ZrCo$_{4}$Pd intermetallic (F$\bar{4}$3m)
functional: r²SCAN
wavelength of the dip in reflectivity: 470 nm
dip reflectance: 53 %

calcium yttrium selenide (CaY$_{4}$Se$_{5}$) (I4/m)
functional: r²SCAN
wavelength of the dip in reflectivity: 430 nm
dip reflectance: 6 %

Sc5MgZn3 (P63/mcm)
functional: r²SCAN
wavelength of the dip in reflectivity: 560 nm
dip reflectance: 42 %

La$_{6}$Ge$_{3}$TeS$_{2}$ (C2/m)
functional: r²SCAN+rVV10
wavelength of the dip in reflectivity: 550 nm
dip reflectance: 30 %

chromium cobalt arsenide (CrCoAs) (P$\bar{6}$2m)
functional: r²SCAN
wavelength of the dip in reflectivity: 690 nm
dip reflectance: 46 %

Sc$_{5}$NiPd$_{2}$ intermetallic (Pbam)
functional: r²SCAN
wavelength of the dip in reflectivity: 410 nm
dip reflectance: 40 %

Ca$_{4}$AgAl$_{3}$ intermetallic (Pmm2)
functional: r²SCAN
wavelength of the dip in reflectivity: 530 nm
dip reflectance: 59 %

CaZr$_{4}$Rh$_{5}$ intermetallic (P4/mmm)
functional: r²SCAN
wavelength of the dip in reflectivity: 510 nm
dip reflectance: 36 %

cubic Laves phase YbFe$_{2}$
functional: r²SCAN
wavelength of the dip in reflectivity: 650 nm
dip reflectance: 56 %

Sr$_{2}$La$_{4}$As$_{3}$O$_{2}$ (I4/mmm)
functional: r²SCAN+rVV10
wavelength of the dip in reflectivity: 610 nm
dip reflectance: 23 %

Sc$_{6}$MgAl intermetallic (P4/mmm)
functional: r²SCAN
wavelength of the dip in reflectivity: 450 nm
dip reflectance: 41 %

Sc$_{4}$Mg intermetallic (I4/mmm)
functional: r²SCAN
wavelength of the dip in reflectivity: 400 nm
dip reflectance: 42 %

Y$_{6}$Ir$_{5}$Zn intermetallic (Immm)
functional: r²SCAN
wavelength of the dip in reflectivity: 480 nm
dip reflectance: 34 %

strontium magnesium germanide (SrMg$_{2}$Ge) (P4/nmm)
functional: r²SCAN
wavelength of the dip in reflectivity: 740 nm
dip reflectance: 41 %

ordered BaMg$_{0.5}$Zn$_{0.5}$ (P4/mmm)
functional: r²SCAN
wavelength of the dip in reflectivity: 690 nm
dip reflectance: 46 %

BaZrZn$_{4}$ intermetallic (P6/mmm)
functional: r²SCAN
wavelength of the dip in reflectivity: 700 nm
dip reflectance: 49 %

Ca$_{2}$IrCu intermetallic (Amm2)
functional: r²SCAN
wavelength of the dip in reflectivity: 430 nm
dip reflectance: 43 %

SrCaAuZn intermetallic (Amm2)
functional: r²SCAN
wavelength of the dip in reflectivity: 420 nm
dip reflectance: 45 %

SrNiAl$_{3}$ intermetallic (Pnma)
functional: r²SCAN
wavelength of the dip in reflectivity: 510 nm
dip reflectance: 49 %

Y3Ir2AuZn3 (P-62m)
functional: r²SCAN
wavelength of the dip in reflectivity: 510 nm
dip reflectance: 49 %

iridium oxide (IrO$_{3}$) (P6$_{3}$22)
functional: r²SCAN
wavelength of the dip in reflectivity: 520 nm
dip reflectance: 42 %

scandium iridium sulfide (Sc$_{7}$Ir$_{2}$S$_{2}$) (Imm2)
functional: r²SCAN
wavelength of the dip in reflectivity: 440 nm
dip reflectance: 34 %

Ca$_{5}$MgZn$_{6}$ intermetallic (Immm)
functional: r²SCAN
wavelength of the dip in reflectivity: 610 nm
dip reflectance: 55 %

LaRuSn (Pnma)
functional: r²SCAN
wavelength of the dip in reflectivity: 550 nm
dip reflectance: 43 %